diffusion Monte Carlo on cohesion (with LDA's fixed nodes) predicts that NaMgSb (space group P4/nmm) has a cohesive energy by diffusion Monte Carlo of 2.37 eV per atom.
diffusion Monte Carlo on cohesion (with LDA's fixed nodes) gives N7 Si4 Sr1 Y1 (space group P63mc, #186) a cohesive energy by diffusion Monte Carlo of 6.00 eV per atom.
diffusion Monte Carlo on cohesion (with LDA's fixed nodes) gives orthorhombic BaSiO3 a cohesive energy by diffusion Monte Carlo of 6.23 eV per atom.
diffusion Monte Carlo on cohesion (with LDA's fixed nodes) gives As3 Be2 P1 Si2 (space group C2, #5) a cohesive energy by diffusion Monte Carlo of 3.87 eV per atom.
diffusion Monte Carlo on cohesion (with LDA's fixed nodes) gives beta-Si3N4 (space group P63/m, #176) a cohesive energy by diffusion Monte Carlo of 6.12 eV per atom. In the lab, Si3N4 (hexagonal) shows a cohesive energy of 5.93 eV per atom (atomization energy from thermochemical data at 298 K).
diffusion Monte Carlo on cohesion (with LDA's fixed nodes) predicts that Cs1 Te4 (space group Pbcm, #57) has a cohesive energy by diffusion Monte Carlo of 2.48 eV per atom.
diffusion Monte Carlo on cohesion (with LDA's fixed nodes) predicts that orthorhombic KSCN has a cohesive energy by diffusion Monte Carlo of 4.55 eV per atom.
diffusion Monte Carlo on cohesion (with LDA's fixed nodes) predicts that H3PO4 (space group R3) has a cohesive energy by diffusion Monte Carlo of 4.31 eV per atom. As measured, H3PO4 (P21/c) has a cohesive energy of 3243.3 kJ/mol (298 K).
diffusion Monte Carlo on cohesion (with LDA's fixed nodes) gives Ba1 N2 Si1 (space group Cmce, #64) a cohesive energy by diffusion Monte Carlo of 5.45 eV per atom.
diffusion Monte Carlo on cohesion (with LDA's fixed nodes) gives Sr3Al2O6 (space group R-3) a cohesive energy by diffusion Monte Carlo of 5.84 eV per atom.
diffusion Monte Carlo on cohesion (with LDA's fixed nodes) gives Y2MgSe4 (space group Fd-3m) a cohesive energy by diffusion Monte Carlo of 4.94 eV per atom.
diffusion Monte Carlo on cohesion (with LDA's fixed nodes) gives Ba1 Te3 (space group P-421m, #113) a cohesive energy by diffusion Monte Carlo of 3.37 eV per atom.
diffusion Monte Carlo on cohesion (with LDA's fixed nodes) predicts that Li2 S4 Si1 Sr1 (space group I-42m, #121) has a cohesive energy by diffusion Monte Carlo of 4.24 eV per atom.
diffusion Monte Carlo on cohesion (with LDA's fixed nodes) predicts that Al7 N8 Sc1 (space group Cm, #8) has a cohesive energy by diffusion Monte Carlo of 5.86 eV per atom.
diffusion Monte Carlo on cohesion (with LDA's fixed nodes) gives SiBCNH3Cl5 (space group P21/m, #11) a cohesive energy by diffusion Monte Carlo of 4.00 eV per atom.
diffusion Monte Carlo on cohesion (with LDA's fixed nodes) gives Be1 Mg1 Se2 (space group I-42d, #122) a cohesive energy by diffusion Monte Carlo of 3.74 eV per atom.
diffusion Monte Carlo on cohesion (with LDA's fixed nodes) gives B2 Ba1 S4 (space group Cc, #9) a cohesive energy by diffusion Monte Carlo of 4.81 eV per atom.
diffusion Monte Carlo on cohesion (with LDA's fixed nodes) gives Ca2 Sb2 Sr1 (space group P-3m1, #164) a cohesive energy by diffusion Monte Carlo of 3.34 eV per atom.
diffusion Monte Carlo on cohesion (with LDA's fixed nodes) gives spinel Y2MgS4 (space group Fd-3m) a cohesive energy by diffusion Monte Carlo of 5.329 eV per atom.
diffusion Monte Carlo on cohesion (with LDA's fixed nodes) gives α-SrSiO3 (space group C2/c, #15) a cohesive energy by diffusion Monte Carlo of 6.285 eV per atom.
diffusion Monte Carlo on cohesion (with LDA's fixed nodes) gives Mg4 N4 Zr1 (space group P-1, #2) a cohesive energy by diffusion Monte Carlo of 4.52 eV per atom.
diffusion Monte Carlo on cohesion (with LDA's fixed nodes) predicts that elpasolite Cs2KScCl6 has a cohesive energy by diffusion Monte Carlo of 3.84 eV per atom.
diffusion Monte Carlo on cohesion (with LDA's fixed nodes) predicts that Ba3 I8 Sr1 (space group Pm, #6) has a cohesive energy by diffusion Monte Carlo of 3.67 eV per atom.
diffusion Monte Carlo on cohesion (with LDA's fixed nodes) predicts that Li2C6H4O8S2·4H2O (space group P-1, #2) has a cohesive energy by diffusion Monte Carlo of 4.42 eV per atom.